We ran DFT (PBEsol) on BaMnO3 (space group P63mc) (remark: not the ground state) and found that its magnetization M is 0.60 μ_B/atom. We ran r2SCAN meta-GGA on AgAuCrO4 (space group #62) and found that its max. atomic spin moment m_s is 0.000 μB.